Calculations on NbZrTiO6 in P3m1 with PBEsol yield a mean density of states in a window of roughly ±0.2 eV centred on E_F of 0.494 states/eV per atom, a DOS spin polarization near E_F of 97.87 % and a maximum spin magnetic moment on a single atom of 0.407 μB. With PBEsol, we obtain for FeCo3 in Pmmm (+2% uniaxial strain along [010]) a computed band gap of 0.00 eV. With PET-MAD-S 1.6+D3(BJ) (machine-learned potential), we obtain for BaSr3F8 in R-3m (remark: without LO-TO splitting) an ω_max(Γ) of 358 cm-1. Calculations on FeRuP in Amm2 with RPBE (remark: doubtful: it includes the strain energy of another functional's geometry) yield a formation energy per atom of -0.35 eV/atom. Calculations on V2CSi in R-3m with PET-MAD-S 1.6 (machine-learned potential) (remark: without LO-TO splitting) yield an ω_max(Γ) of 676 cm-1. With PBEsol, we obtain for Ta3Al2C3Si2 in R3m (ε_biax = +0.75% in the (10-10) plane) a lattice constant c of 46.98 Å, a density of 8.890 g/cm3, an average nearest-neighbor distance of 2.234 Å, a shortest C–neighbor distance in the first coordination shell of 2.047 Å, a distance from C to its farthest first-shell neighbor of 2.262 Å and a strain perpendicular to the (10-10) plane of -0.373 %. Calculations on HgY in Pm-3m with PBEsol yield a mean density of states in a window of roughly ±0.2 eV centred on E_F of 1.044 states/eV per atom, an average electron speed at the Fermi level of 3.592 10⁵ m/s, a Drude ħω_p (rms average over x, y and z) of 4.476 eV and a directionally averaged resistivity–mean free path product of 12.20 10⁻¹⁶ Ω m². Calculations on PbSi5C5Sn in P3m1 (2 GPa) with vdW-DF-C09 yield a computed band gap of 0.00 eV.